Computed values

amorphous InGaZnO₄ with a low mass density of 4.75 g cm⁻³, In atom (with a share of the trapped electrons; neighbours O at 2.14, 2.20 and 2.38 Å; nearest metal Zn at 2.75 Å; 3.74 Å from the defect) at an O vacancy holding one H (charge -1; as H on metal; the missing O was bonded to 2 In and 1 Ga; nearest metals Ga at 1.7 Å, In at 1.9 Å, Ga at 3.3 Å, Zn at 3.6 Å and In at 3.7 Å) by r²SCAN ΔSCF (remark: not checked against measurements; a learned potential made the glass; it may ionize in a larger cell; metals trap two of the electrons, and in HSE06 such forms are almost never as stable as charge +1; without the cell's charged background, about 0.2 eV higher per unit of positive charge) -> ΔBE(In 3d) relative to the In mean in the defect-free film -1.29 eV
non-crystalline In–Ga–Zn oxide with [In]:[Ga]:[Zn] = 2:1:1, In atom (neighbours O at 2.09, 2.14, 2.17, 2.23, 2.26 and 2.33 Å; nearest metal In at 3.23 Å), defect-free, quenched sample 5 by r²SCAN ΔSCF (remark: not checked against measurements; a learned potential made the glass) -> ΔBE(In 3d) relative to the In mean in the defect-free film 0.10 eV